Compound & Space group & Functional & Remark & WAs$_{4}$–VAs$_{4}$ mixing energy (C2/c endmembers as reference) [meV per atom] \\
\hline
monoclinic VWAs$_{8}$ & C2 & HSE06 & doubtful: it includes the strain energy of another functional's geometry & -5.339 \\